r2SCANh predicts that Ba$_{3}$O$_{9}$W$_{2}$ (#167) has a calculated minimum direct band gap of 4.89 eV, a calculated density of 7.39 g cm⁻³ and an energy above the convex hull of competing phases of -1 meV atom⁻¹.
DFT-r2SCAN predicts that the (100) surface of Na2ZnSnS4 (I-4) has an IP of 6.40 eV.
perturbation theory (r2SCAN) predicts that Ga$_{2}$GeTe (#122) (temperature: 600, bands: hse06, carriers: electrons, doping: 19) has an electronic relative permittivity ε$_{el}$ provided to AMSET of 13.6.
DFT-PBEsol predicts that Er$_{5}$InNi$_{2}$ (#140) has a formation enthalpy of -0.38 eV atom⁻¹.
DFT-r2SCAN gives Al6Ge5 (R-3c) a calculated density of 3.95 g cm⁻³, an energy above the convex hull of competing phases of 47 meV atom⁻¹ and an E$_{coh}$ per atom of 3.68 eV atom⁻¹.
AMSET without the carriers' screening of phonons (r2SCAN's bands fitted to HSE06's, without spin-orbit coupling) predicts that K2Sn2O3 (I213) (temperature: 900, bands: hse06, carriers: electrons, doping: 19) has an AMSET-calculated electron mobility μ$_{e}$ at 900 K of 6 cm² V⁻¹ s⁻¹, a μ$_{e}$ (AMSET, 900 K, second-best axis) of 6 cm² V⁻¹ s⁻¹, a polar optical phonon (POP) fraction of intrinsic electron scattering at 900 K of 97 %, an inverse electron lifetime due to polar phonons in the impurity-free crystal at 900 K of 319.6 per ps, an AMSET carrier mobility at an n-type doping level of 10¹⁹ cm⁻³ and T = 900 K of 5 cm² V⁻¹ s⁻¹ and an AMSET n-type conductivity at 900 K for n = 10¹⁹ cm⁻³ of 8 S/cm.
DFT-r2SCAN predicts that Hf2Ta2C3 (R-3m) has a calculated density of 13.73 g cm⁻³, an energy above the convex hull of competing phases of 3 meV atom⁻¹, an E$_{coh}$ per atom of 8.27 eV atom⁻¹ and a D(E$_{F}$) of 0.22 per eV per atom.
DFT-r2SCAN gives the (101) surface of Ge$_{2}$LaNi$_{5}$ (#71) (spin-paired calculation) a γ$_{surf}$ of 1.48 J m⁻².
DFT-r2SCAN predicts that Ba$_{4}$Bi$_{2}$O (#107) has a lattice contribution to the thermal conductivity along a at 300 K (Boltzmann transport, r2SCAN functional) of 1.47 W/(m K), a r2SCAN lattice thermal conductivity κ$_{L}$ in the b direction at 300 K from the phonon Boltzmann equation of 1.47 W/(m K), a κ$_{L}$ along c at 300 K (r2SCAN-BTE) of 0.71 W/(m K), a phonon mean free path at 50% cumulative lattice thermal conductivity at 300 K (BTE, r2SCAN) of 13.9 nm, an isotopically pure average lattice thermal conductivity at 300 K (r2SCAN, BTE) of 1.22 W/(m K) and a Γ$_{4ph}$/Γ$_{total}$ of heat-carrying phonons at 300 K (r2SCAN, BTE) of 13.4 %.
DFT-HSE06 gives N$_{3}$PSn (#4) an average volume per atom of 13.6 Å³/atom.
DFT-r2SCAN gives the (11-1) surface of Ag2HgSiTe2Se2 (C2) a γ$_{surf}$ of 0.18 J m⁻².
Boltzmann equation in PBEsol predicts that AgInSe$_{4}$Zn$_{2}$ (#121) (temperature: 300) has a directionally averaged lattice thermal conductivity κ$_{l}$ at 300 K from the phonon BTE with PBEsol force constants of 3.01 W/(m K), a smallest principal value of the PBEsol BTE lattice thermal conductivity tensor at 300 K of 2.92 W/(m K), a PBEsol-BTE phonon thermal conductivity anisotropy factor (maximum/minimum) at T = 300 K of 1.05, a PBEsol-BTE average phonon linewidth normalized by frequency at 300 K of 2.61 % and a κ$_{C}$/(κ$_{P}$ + κ$_{C}$) at T = 300 K (PBEsol phonon BTE) of 3.64 %.
a device simulation on DFT inputs gives Al$_{2}$Ca$_{2}$O$_{5}$ (#46) (wavelength: 193, thickness: 2000, diameter: 80, bias: 5, gap: HSE06, bands: semilocal, electron mobility: 18) (remark: with an input set by hand) an electron drift mobility in the photodiode of 18.0 cm² V⁻¹ s⁻¹.
rev-vdW-DF2 predicts that AgPPtS$_{2}$ (#36) has a calculated density of 7.18 g cm⁻³ and an energy above the convex hull of competing phases of 6 meV atom⁻¹.
DFT-r2SCAN gives AlCo$_{3}$Mg$_{2}$S$_{8}$ (#166) a lattice contribution to the thermal conductivity along a at 300 K (Boltzmann transport, r2SCAN functional) of 18.73 W/(m K), a r2SCAN lattice thermal conductivity κ$_{L}$ in the b direction at 300 K from the phonon Boltzmann equation of 18.73 W/(m K), a κ$_{L}$ along c at 300 K (r2SCAN-BTE) of 17.30 W/(m K), a phonon mean free path at 50% cumulative lattice thermal conductivity at 300 K (BTE, r2SCAN) of 109.3 nm, an isotopically pure average lattice thermal conductivity at 300 K (r2SCAN, BTE) of 18.51 W/(m K) and a Γ$_{4ph}$/Γ$_{total}$ of heat-carrying phonons at 300 K (r2SCAN, BTE) of 3.4 %.
r2SCAN+rVV10 gives Sn$_{3}$Te$_{4}$Tl (#65) a calculated band gap of 0.00 eV.